Calculated properties

Within r2SCAN+U, farringtonite-type Co3(PO4)2 (P21/c) is found to have a net magnetic moment μ of 0.0 μB per atom.
Within DFT-r2SCAN, BaCuO2(O2) (P-1, no. 2) is found to have a net magnetic moment μ of 0.0 μB per atom.
PaCl4 (I41/amd) was studied in r2SCAN+rVV10, where its net magnetic moment μ equals 0.0 μB per atom.
Within r2SCAN+U, ilmenite-type MnGeO3 (R-3) is found to have a net magnetic moment μ of 0.0 μB per atom.
Within r2SCAN+U, NiV2Te2O10 (P-1, no. 2) is found to have a net magnetic moment μ of 0.0 μB per atom.
Within DFT-r2SCAN, Co4MnSe8 (F-43m, no. 216) is found to have a net magnetic moment μ of 0.2 μB per atom.
pyrochlore Tl2Mn2O7 was studied in r2SCAN+U, where its net magnetic moment μ equals 0.5 μB per atom. In the lab, it shows a saturation moment per atom of 0.498 μB (pyrochlore).
Within DFT-r2SCAN, Ba3Cu2Al2F16 (P21, no. 4) is found to have a net magnetic moment μ of 0.0 μB per atom.
Within DFT-r2SCAN, pyrochlore In2Ru2O7 is found to have a net magnetic moment μ of 0.0 μB per atom.
MnAs2O7 (P21, no. 4) was studied in r2SCAN+U, where its net magnetic moment μ equals 0.0 μB per atom.
Within DFT-r2SCAN, Ba2IrO6 (P63mc, no. 186) is found to have a net magnetic moment μ of 0.1 μB per atom.
InMo4O6 (P4/mbm, no. 127) was studied in r2SCAN+U, where its net magnetic moment μ equals 0.0 μB per atom.
Within DFT-r2SCAN, Gd3NbO7 (Cmcm, no. 63) is found to have a net magnetic moment μ of 0.0 μB per atom.
BiWO4 (Cmcm) was studied in r2SCAN+U, where its net magnetic moment μ equals 0.2 μB per atom.
BaRhTeO6 (P312) was studied in DFT-r2SCAN, where its net magnetic moment μ equals 0.0 μB per atom.
V(BF4)2 (C2/m, no. 12) was studied in r2SCAN+U+rVV10, where its net magnetic moment μ equals 0.3 μB per atom.
Ag3Cu2F7 (I4/mmm, no. 139) was studied in DFT-r2SCAN, where its net magnetic moment μ equals 0.0 μB per atom.
Within DFT-r2SCAN, BaLaCuO2(BO3) (P4bm, no. 100) is found to have a net magnetic moment μ of 0.0 μB per atom.
Within r2SCAN+rVV10, GeV4Te8 (F-43m, no. 216) is found to have a net magnetic moment μ of 0.6 μB per atom.
V3WSe8 (Cm, no. 8) was studied in r2SCAN+rVV10, where its net magnetic moment μ equals 0.0 μB per atom.
Within r2SCAN+rVV10, CsGdZnSe3 (Cmcm, no. 63) is found to have a net magnetic moment μ of 0.0 μB per atom.
Within r2SCAN+U, Ca6Co3ScO12 (C2, no. 5) is found to have a net magnetic moment μ of 0.0 μB per atom.
Within DFT-r2SCAN, CsVP2S7 (C2) is found to have a net magnetic moment μ of 0.0 μB per atom.
Within DFT-r2SCAN, Tl-1212 TlSr2YCu2O7 is found to have a net magnetic moment μ of 0.0 μB per atom.
Within r2SCAN+U, alpha-NiMoO4 (C2/m, no. 12) is found to have a net magnetic moment μ of 0.3 μB per atom.
CaCo3V4O12 (P1, no. 1) was studied in r2SCAN+U, where its net magnetic moment μ equals 0.0 μB per atom.
SrV6O11 (Cmcm, no. 63) was studied in r2SCAN+U, where its net magnetic moment μ equals 0.3 μB per atom.
Within r2SCAN+U, CaNi3(CO3)4 (R32, no. 155) is found to have a net magnetic moment μ of 0.1 μB per atom.
Ba3CoRu2O9 (Cmcm, no. 63) was studied in r2SCAN+U, where its net magnetic moment μ equals 0.0 μB per atom.
NiPO4 (Pnma, no. 62) was studied in r2SCAN+U, where its net magnetic moment μ equals 0.2 μB per atom.
Within DFT-r2SCAN, AgIrAsO6 (P-31c, no. 163) is found to have a net magnetic moment μ of 0.0 μB per atom.
NiV2O6 (C2/c, no. 15) was studied in r2SCAN+U, where its net magnetic moment μ equals 0.2 μB per atom.